formula & space group & system & functional & remark & result & experiment \\
\hline
InAlSb2 & P3m1 & neutral Al vacancy, 36-atom cell & r2SCAN & - & calculated largest energy gap near the Fermi level 0.598 eV; calculated ε(lowest unoccupied) − ε(highest occupied) 0.000 eV & - \\
CdGeSe2 & R3m, no. 160 & - & HSE06@PBE & - & calculated Eg 0.74 eV & - \\
ZnCdGa4O8 & F-43m & - & GFN1-xTB (tight binding) & - & atomic volume 11.9 Å3/atom & - \\
ordered Ga0.5Al0.5Te & P3m1, no. 156 & free-standing 2D crystal, 1-layer & HSE06@PBE & doubtful & EA 2.99 eV & - \\
ordered Ba0.75Ca0.25BiS2F & - & free-standing 2D crystal & r2SCAN & doubtful & valence band maximum below the vacuum level 5.06 eV & - \\
β-magnesium chloride & - & V_Mg×, +1% biaxial (0001) strain, 27-atom supercell, Mg-rich conditions & MACE-MPA-0+D3(BJ) (machine-learned potential) & - & ΔEf 7.12 eV & - \\
Ge2BiSbTe5 & Cm, no. 8 & - & revPBE & doubtful: it includes the strain energy of another functional's geometry & excess enthalpy over a mechanical mixture of Cm Ge2Sb2Te5 and Cm Ge2Bi2Te5 2.622 meV atom⁻¹ & - \\
YSc2Al2N5 & R3m, no. 160 & V_Sc× (site 2 of 2), 40-atom supercell & PBEsol & doubtful: the moment doesn't fit the electron count, so bands are partly filled on this k-mesh & M_tot per cell 1.14 Bohr magnetons; highest spin magnetic moment among all atomic sites 0.106 Bohr magnetons & - \\
MgZn2O3 & - & (010) surface slab, around 15 Å thick, {110} surface in the parent cubic setting, substitutional Co on the outermost Zn sites & PBE & - & EA 4.96 eV & - \\
aluminum antimonide & P3m1, no. 156 & Ge_Al, sublattice concentration 1/18 & PBEsol & doubtful & substitution energy E_sub 0.97 eV & - \\
FeNiHfTiO6 & R3, no. 146 & - & PBE & - & net magnetic moment μ 0.44 μB/atom & - \\
LiCuClBr & P3m1, no. 156 & (11-20) surface plane, 5.8 Å slab & PBE & - & EA 2.76 eV & - \\
FeCoAs2 & Pmn2_1, no. 31 & (100) surface plane, 5.1 Å slab & PBEsol & doubtful & mean NN distance 2.251 Å; film thickness (nucleus to nucleus) 3.560 Å; min. internuclear distance 2.226 Å & - \\
Al5InN6 & P31m, no. 157 & (10-10) surface plane, 9.6 Å slab & r2SCAN & - & EA 3.43 eV & - \\
chalcopyrite copper gallium diselenide & I-42d, no. 122 & (110) surface plane, 6.0 Å slab & PBE+D3 & - & calculated Eg 0.74 eV & bulk CuGaSe2 (chalcopyrite, I-42d): band gap 1.68 eV \\
Au2TlGa3 & Fmm2, no. 42 & - & PBE & doubtful: the cell and its end members may not have kept one structure & excess enthalpy over a mechanical mixture of I4/mcm AuTl2 and I4/mcm AuGa2 35.08 meV atom⁻¹ & - \\
manganese sulfide & R-3m, no. 166 & Se_S, sublattice concentration 1/14 & LAK & - & M_tot per cell 0.000 Bohr magnetons; highest spin magnetic moment among all atomic sites 4.313 Bohr magnetons & - \\
In5GaPSb5 & Cm, no. 8 & - & revPBE & doubtful: it includes the strain energy of another functional's geometry & ΔEf -0.14 eV/atom & - \\
Be2CdZnTe3Se & Cm & - & PBEsol & - & calculated Eg 1.57 eV & - \\
Rb2Cu2Ti2P3N & Fmm2 & - & PBEsol & - & mean bond length at the P site for 4-fold coordination 2.356 Å & - \\
TaNbC2 & R-3m & (11-20) surface, 9.4 Å film & LDA & - & mean NN distance 2.142 Å; film thickness (nucleus to nucleus) 7.824 Å; min. internuclear distance 2.061 Å & - \\
RuFe2Ni3 & P4/mmm, no. 123 & - & PBEsol & - & atomic volume 11.2 Å3/atom & - \\
monoclinic tungsten diphosphide & - & (100) surface plane, 3.7 Å slab & optB88-vdW & - & D(E) averaged from about 0.2 eV below to about 0.2 eV above EF 0.588 states/eV per atom & - \\
HInO2 & Pmn2_1, no. 31 & (110) surface plane, 13.6 Å slab & revPBE+D3(BJ) & doubtful: it includes the strain energy of another functional's geometry & surface formation energy 1.25 J/m² & - \\
zircon-type hafnium silicate & - & Bi_Hf, sublattice concentration 1/6 & LDA & - & length of lattice vector a 6.577 Å; cell length c 5.983 Å; average bond length at the dopant site (8 nearest neighbors) 2.267 Å; change in cell volume per atom 2.177 % & - \\
HfTi2Si3C6 & Cm, no. 8 & (010) surface plane, 14.5 Å slab & PBEsol & doubtful: it includes the strain energy of another functional's geometry & surface formation energy 1.89 J/m² & - \\
FePt2Ni & P4/mmm, no. 123 & - & r2SCAN & - & D(E) averaged from about 0.4 eV below to about 0.4 eV above EF 0.585 states/eV per atom; spin polarisation in the vicinity of the Fermi level -52.57 %; highest spin magnetic moment among all atomic sites 3.461 Bohr magnetons & - \\
zinc metasilicate & C2/m, no. 12 & V_Si×, 30-atom supercell & PBEsol & - & average displacement of first-nearest-neighbor atoms away from the defect site 0.166 Å; maximum host-atom displacement Δr_max 0.611 Å & - \\
ordered ZnSe0.5Te0.5 & R3m, no. 160 & Zn_Se×, vs. pure elements, 28 atoms/cell & r2SCAN & doubtful: it includes the strain energy of another functional's geometry & ΔEf 4.38 eV & - \\
PtPdSe2S2 & P2_1/c, no. 14 & - & HSE06@PBE & - & calculated Eg 1.07 eV & - \\
ordered Hf0.5Ti0.5Si2 & F222, no. 22 & - & PBEsol & - & D(E) averaged from about 0.2 eV below to about 0.2 eV above EF 0.338 states/eV per atom & - \\
SnSi2N4 & P2_1/m, no. 11 & - & PBEsol+D3(BJ) & - & direction-averaged hole mass mh (harmonic mean) 1.175 mₑ & - \\